Simulation summary

## ScCu3Al2 [P63/mmc]
DFT-r2SCAN results
absolute value of eQV_zz/h at the aluminum nucleus: 3.64 MHz
frequency of the uppermost Al NQR line: 1.09 MHz